{"formula": "reaction Sc(acac)3* → Sc(CH3C(O)CHC(CH2)O)(acac)2* + H* on Al/Sc-terminated Al3Sc(111) precovered with 3.4 C2H5 per nm²", "case": "2.03 nm² cell, acac: acetylacetonate", "xc": "rev-vdW-DF2", "remark": "this method missed its lab check on clean surfaces' barriers; any barrier to entering the layer is left out", "transition-state energy relative to the gas-phase reactant [eV]": -0.35}
{"formula": "H-terminated Si(100)-(2×1) (one H per dimer atom)", "case": "etch step H2O2(g) → H2O (near the surface, with no covalent bond to it) + O (on a further Si and a further Si), with the surface's Si-Si parted (the first reaction of H2O2 near the Si-Si dimer bond of (*Si)2(*SiH)SiH; biaxially strained by -2%), simulation box with 1.14 nm² in-plane area", "xc": "RPBE//r2SCAN+rVV10", "remark": "r2SCAN+rVV10 missed its lab check on barriers; another bond may react more easily", "E(TS) − E(adsorbed reactants) [eV]": 0.72, "transition-state energy relative to the separated reactants [eV]": 0.83, "Ea,rev [eV]": 5.34, "overall energy barrier (largest rise from any state to a later one) [eV]": 0.83}